Simulation summary

At the PBE+D3(BJ) level, NbMoS4 (Cm) shows an average interlayer distance d of 5.842 angstrom.
At the PBE+D3(BJ) level, NbWS2Se2 (Pm, #6) shows an average interlayer distance d of 6.064 angstrom.
At the PBE+D3(BJ) level, ordered Hf0.5Ti0.5S2 (P2/m, #10) shows an average interlayer distance d of 5.637 angstrom.
According to rev-vdW-DF2, ordered NiCl1.5Br0.5 (C2/m, #12) has an average interlayer distance d of 5.826 angstrom.
According to r²SCAN+D3(BJ), Sb3GaSe4Te2 (Cm, #8) has an average interlayer distance d of 9.689 angstrom.
According to rev-vdW-DF2, MoSeTe (Cm) has an average interlayer distance d of 6.828 angstrom.
At the r²SCAN+D3(BJ) level, As2Se3 (diarsenic triselenide) (C2/m, #12) shows an average interlayer distance d of 6.787 angstrom.
According to rev-vdW-DF2, GeBiSbTe4 (P21/m, #11) has an average interlayer distance d of 13.72 angstrom.
At the PBE+D3(BJ) level, TiSnS3Se (Pm, #6) shows an average interlayer distance d of 5.654 angstrom.
According to PBE+D3(BJ), HfSnSe2Te2 (Pm, #6) has an average interlayer distance d of 6.454 angstrom.
At the PBE+D3(BJ) level, InGa5Se4S2 (Cm) shows an average interlayer distance d of 7.950 angstrom.
According to PBE+D3(BJ), Ge2AsP (Cm) has an average interlayer distance d of 6.211 angstrom.
At the PBE+D3(BJ) level, TiMoS4 (Cm) shows an average interlayer distance d of 5.755 angstrom.
According to PBE+D3(BJ), NbSn2Se6 (C2/m) has an average interlayer distance d of 5.863 angstrom.
At the PBE+D3(BJ) level, TiSnSe4 (P2/m) shows an average interlayer distance d of 5.822 angstrom.
According to PBE+D3(BJ), SbBr3 (antimony(III) bromide) (C2/m, #12) has an average interlayer distance d of 6.408 angstrom.
At the PBE+D3(BJ) level, WMoTe4 (Cm) shows an average interlayer distance d of 6.841 angstrom.
According to PBE+D3(BJ), SnSiS2Te2 (Pm) has an average interlayer distance d of 6.243 angstrom.
At the PBE+D3(BJ) level, Bi2InSbTe3Se3 (Cm, #8) shows an average interlayer distance d of 9.731 angstrom.
According to rev-vdW-DF2, Pb4SSe2Te (Cm, #8) has an average interlayer distance d of 6.052 angstrom.
According to PBE+D3(BJ), Hf3S5Te (Cm, #8) has an average interlayer distance d of 6.047 angstrom.
At the PBE+D3(BJ) level, a sheet of Ca2CuO2Br2 (I4/mmm, #139) (2 layers) (remark: doubtful) shows an average interlayer distance d of 8.567 angstrom.
According to PBE+D3(BJ), Hg2OI (C2/c, #15) has an average interlayer distance d of 3.265 angstrom.
According to PBE+D3(BJ), TiSn2SSe5 (Cm, #8) has an average interlayer distance d of 5.817 angstrom.
According to PBE+D3(BJ), Ta2Nb2SSe7 (Cm) has an average interlayer distance d of 6.286 angstrom.
According to PBE+D3(BJ), 1T'-molybdenum(IV) telluride has an average interlayer distance d of 6.627 angstrom.
According to PBE+D3(BJ), WMoS2Se2 (Cm) has an average interlayer distance d of 6.217 angstrom.
According to PBE+D3(BJ), ordered W0.5Mo0.5S2 (C2/m, #12) has an average interlayer distance d of 6.046 angstrom.
According to PBE+D3(BJ), HfSSe (C2/m, #12) has an average interlayer distance d of 5.978 angstrom.
At the PBE+D3(BJ) level, Mo2S3Se (Cm) shows an average interlayer distance d of 6.134 angstrom.
According to rev-vdW-DF2, SnGeS3 (P21/c) has an average interlayer distance d of 6.992 angstrom.
According to rev-vdW-DF2, W2S3Se (Pm) has an average interlayer distance d of 6.303 angstrom.